{"compound": "a-InGaZnO4 (low density, 4.75 g/cc)", "system": "Zn atom (neighbours O at 1.89, 2.02 and 2.11 Å; H at 1.75 Å; nearest metal Ga at 2.82 Å; 1.71 Å from the defect) at an O vacancy holding one H (charge 0; as H on metal; the missing O was bonded to 1 In, 1 Ga and 1 Zn; nearest metals Zn at 1.7 Å, Ga at 1.9 Å, In at 2.8 Å, Ga at 3.2 Å and Zn at 3.7 Å)", "method": "HSE06 on r²SCAN geometries", "remark": "not checked against measurements; a learned potential made the glass; it may ionize in a larger cell; the isotropic part lacks core polarization; this form is never the stable one in HSE06", "⁶⁷Zn isotropic hf coupling [MHz]": 71.2, "⁶⁷Zn HFC tensor principal value of least magnitude [MHz]": 67.6, "⁶⁷Zn hyperfine principal value (intermediate in magnitude) [MHz]": 68.4, "⁶⁷Zn hyperfine coupling A_zz (largest-magnitude principal value) [MHz]": 77.7}